First-principles data

CsScBr2Cl (P4/mmm), (110) biaxial strain, ε = +2.25% by PBEsol → ε_zz (z normal to the (110) plane) -1.847 %
LaCo2GeSi (I4mm), (110) biaxial strain, ε = -0.75% by PBE → ε_zz (z normal to the (110) plane) 0.556 %
ordered Sn0.5Si0.5C (P-4m2), (110) biaxial strain, ε = +3% by PBEsol → ε_zz (z normal to the (110) plane) -2.577 %
ordered Ba0.5Sr0.5HfO3 (I-42m), (110) biaxial strain, ε = +1% by PBE → ε_zz (z normal to the (110) plane) -0.518 %
LuBa2Cu3O6 (P4/mmm), (110) biaxial strain, ε = +1% by r²SCAN → ε_zz (z normal to the (110) plane) -0.521 %
BaPbTi2O6 (I4mm), +1% biaxial strain in the (110) plane by PBE → ε_zz (z normal to the (110) plane) -0.816 %
SmPd2Ga2 (I4/mmm), (110) biaxial strain, ε = -1% by LDA → ε_zz (z normal to the (110) plane) 1.477 %
Ba3TiO5 (I4/mcm), -1% biaxial strain in the (110) plane by PBE → ε_zz (z normal to the (110) plane) 0.919 %
ordered Hg0.8Zn0.2Te (I-4m2), (110) biaxial strain, ε = +2.25% by PBE → ε_zz (z normal to the (110) plane) -2.937 %
Pb2SSe (P4/mmm), -1.2% biaxial strain in the (110) plane by LDA → ε_zz (z normal to the (110) plane) 0.209 %
LaYSc2O6 (I-42m), (110) biaxial strain, ε = +0.5% by PBEsol → ε_zz (z normal to the (110) plane) -0.406 %
MnFePtNi9 (P4mm), (110) biaxial strain, ε = +1% by PBE → ε_zz (z normal to the (110) plane) -0.637 %
GdLaAg4Sn4 (P4mm), (110) biaxial strain, ε = +1% by PBEsol → ε_zz (z normal to the (110) plane) -0.915 %
collapsed tetragonal Ca122 (I4/mmm), (110) biaxial strain, ε = -0.8% by PBEsol → ε_zz (z normal to the (110) plane) 0.433 %
Co4NiSi10 (I4/mmm), (110) biaxial strain, ε = -1% by PBEsol → ε_zz (z normal to the (110) plane) 1.281 %
ordered Mg0.5Zn0.5Te (P-4m2), (110) biaxial strain, ε = +1.6% by PBE → ε_zz (z normal to the (110) plane) -1.960 %
AuLi2AsTe4 (P-42m), -1.6% biaxial strain in the (110) plane by PBEsol → ε_zz (z normal to the (110) plane) 1.988 %
ordered Hf0.5Zr0.5SiO4 (I-4m2), (110) biaxial strain, ε = -1.5% by PBEsol → ε_zz (z normal to the (110) plane) 1.791 %
ordered Al0.5In0.5BSb2 (P-4m2), (110) biaxial strain, ε = -2% by PBE → ε_zz (z normal to the (110) plane) 1.900 %
SmSbTe (P4/nmm), (110) biaxial strain, ε = +1% by PBE → ε_zz (z normal to the (110) plane) -0.289 %
HgZn2Sn3P6 (P-4m2), (110) biaxial strain, ε = -2% by PBE → ε_zz (z normal to the (110) plane) 2.005 %
Ba2TiSnO6 (P4/mmm), (110) biaxial strain, ε = +1.5% by PBEsol → ε_zz (z normal to the (110) plane) -0.958 %
KLaSn2O6 (P4/mmm), (110) biaxial strain, ε = +1% by PBE → ε_zz (z normal to the (110) plane) -0.688 %
TiNiSi2 (P4/mmm), (110) biaxial strain, ε = -1.5% by PBEsol → ε_zz (z normal to the (110) plane) 1.220 %